{"compound": "monoclinic MoWO4Cl4", "space_group": "No. 6", "method": "rev-vdW-DF2", "volume per atom [Å^3/atom]": 23.8}